Within MACE-MPA-0 (machine-learned potential), Al2AsB2N2P (P3m1) (3 + 3 superlattice) is found to have a ΔHf of -0.64 eV per atom.
Within PET-OMAD-S (machine-learned potential), CMo2NRuTi (Pmm2) (2 + 2 superlattice) is found to have a ΔHf of -0.39 eV per atom.
Within PBE+D3(BJ), CsRbSn2Br6 (P4/mmm) (1 + 1 superlattice) is found to have a hole conductivity effective mass (directional harmonic mean) of 0.040 m0.
Al2As4GaTi (P-4m2) was studied in DFT (PBE), where its atomic volume equals 24.0 Å³/atom.
ordered Cd2Mg0.5Zn0.5N2 (P4/nmm) (2 + 2 superlattice) was studied in SevenNet-l3i5 (machine-learned potential), where its B0 equals 84 GPa.
Within PBE+D3(BJ), InBSb2 (P-4m2) is found to have a DOS within ~0.4 eV of EF of 0.171 states/eV per atom.
An atomically thin sheet of ordered In0.5Ga0.5S0.5Te0.5 (two layers, parallel, S over Ga) was studied in PBE+D3(BJ), where its calculated minimum direct energy gap equals 1.016 eV.
Within HSE06@PBE, ordered Ga0.5Al0.5As0.75Sb0.25 (C2) is found to have a calculated bandgap energy of 1.47 eV.
Within PBE+D2, an atomically thin sheet of BN (boron nitride) (two layers, turned 180°, N over B) is found to have a conduction band minimum below the vacuum level of 1.46 eV.
Within SevenNet-l3i5 (machine-learned potential), InNb6Pt (P-4m2) (2 + 2 superlattice) is found to have a ΔHf of -0.20 eV per atom.
Within DFT (PBE), an atomically thin sheet of VTe2 (vanadium(IV) telluride) (two layers, turned 180°, Te over a hollow) is found to have a maximum site-projected spin moment of 0.919 μ_B.
Within PET-OMAD-S+D3(BJ) (machine-learned potential), HfSSe (P-3m1) (2 + 2 superlattice) is found to have an elastic tensor component C44 of 22.34 GPa and a Poisson's ratio (Voigt–Reuss–Hill average) of 0.202.